With r2SCAN, we obtain for SrMg₂Sn₂ [P4/nmm] an interband ε2 averaged over 800–2500 nm of 8.3. With r2SCAN, we obtain for MgRu₂P₂ [I4/mmm] an interband ε2 averaged over 800–2500 nm of 16.